compound, space group, theory, C_abs/V of a small sphere in water (400–700 nm) [μm²/μm³], C_abs/V of a small sphere in water (700–1350 nm) [μm²/μm³]
LaY3Co, Pm-3m, r²SCAN, 16, 6.9